Simulation summary

* Janus monolayer PbGeSe2 of SnS type with Ge–Se in the top sublayer and Pb–Se in the bottom sublayer, polar input structure, geometry optimized: GGA-PBEsol (remark: not checked against measurements) armchair-direction cell parameter 4.338 angstrom, lattice parameter (zigzag) 4.116 angstrom, thickness from atomic positions (z_max − z_min) 2.76 angstrom, ferroelectric displacement of the metal atoms in the armchair direction 0.278 angstrom, 2D electric polarization in the plane of the sheet 239 pC/m, change in electrostatic potential from the vacuum below to the vacuum above -0.941 V
* gas-phase dissociation BCl2(hfac)⁺ → BCl(hfac)⁺ + Cl, hfac: hexafluoroacetylacetonato: ωB97M-V//ωB97X-D3(BJ) (remark: not checked against measurements) dissociation energy at 0 K 0.42 eV
* In-Ga-Zn oxide (amorphous, 3:2:1 metal atomic ratio), Zn atom (bonded to 5 O; 2.28 Å from the defect) at an O vacancy (charge +2; the missing O was bonded to 1 In, 1 Ga and 2 Zn; nearest metals Ga at 2.3 Å, Zn at 2.3 Å, Zn at 2.5 Å, In at 2.6 Å and Zn at 3.1 Å): HSE06 on r2SCAN geometries (remark: such values missed their lab check; a learned potential made the glass) ⁶⁷Zn quadrupolar coupling constant C_Q 21.2 MHz
* titanium disilicide (TiSi2) [Cmcm], C–vacancy defect pair (C_i–Vac_Si), vacancy on the 4c Si site whose nearest neighbor is Si at 2.51 Å, in a hole beside the vacant site: r2SCAN + defect scattering theory (remark: not checked against measurements) Tr(Δρ_0)/(3c) (c → 0) 62.9 μΩ cm per at.%, a-axis residual resistivity per atomic percent in the dilute limit 25.0 μΩ cm per at.%, residual resistivity increase per at.% of defects along [010], dilute limit 120 μΩ cm per at.%, c-axis residual resistivity per atomic percent in the dilute limit 44.2 μΩ cm per at.%